Computed values

ωB97M-V//ωB97X-D3(BJ) gives gaseous Sb(OH) (name: hydroxoantimony) a Sb(5p) character of the attached electron's orbital at the anion's equilibrium geometry of 96 % and a root-mean-square (RMS) radius of the orbital occupied by the extra electron in the geometry-optimized anion of 2.0 Å. ωB97M-V//ωB97X-D3(BJ) gives gaseous SbH(NHMe)2 (name: hydridobis(methylamido)antimony) (remark: the ion is at best metastable) a Sb(5p) character of the attached electron's orbital at the anion's equilibrium geometry of 62 %, a N(2p) character of the attached electron's orbital at the anion's equilibrium geometry of 26 %, a portion of the geometry-optimised anion's extra-electron orbital falling outside the shells occupied in the free atoms of 5 % and a root-mean-square (RMS) radius of the orbital occupied by the extra electron in the geometry-optimized anion of 2.2 Å. ωB97M-V//ωB97X-D3(BJ) gives gaseous SbCl2I (name: dichloroiodoantimony) a Sb(5p) character of the attached electron's orbital at the anion's equilibrium geometry of 73 %, a Cl(3p) character of the attached electron's orbital at the anion's equilibrium geometry of 14 %, an I(5p) character of the attached electron's orbital at the anion's equilibrium geometry of 11 % and a root-mean-square (RMS) radius of the orbital occupied by the extra electron in the geometry-optimized anion of 2.1 Å. ωB97M-V//ωB97X-D3(BJ) predicts that gaseous SbH2 (name: antimony dihydride) has a Sb(5p) character of the attached electron's orbital at the anion's equilibrium geometry of 99 % and a root-mean-square (RMS) radius of the orbital occupied by the extra electron in the geometry-optimized anion of 2.0 Å. ωB97M-V//ωB97X-D3(BJ) gives gaseous SbEt2 (name: diethylantimony) a Sb(5p) character of the attached electron's orbital at the anion's equilibrium geometry of 94 % and a root-mean-square (RMS) radius of the orbital occupied by the extra electron in the geometry-optimized anion of 2.0 Å. ωB97M-V//ωB97X-D3(BJ) predicts that gaseous SbEtCl2 (name: dichloro(ethyl)antimony) has a Sb(5p) character of the attached electron's orbital at the anion's equilibrium geometry of 82 %, a Cl(3p) character of the attached electron's orbital at the anion's equilibrium geometry of 14 % and a root-mean-square (RMS) radius of the orbital occupied by the extra electron in the geometry-optimized anion of 1.9 Å.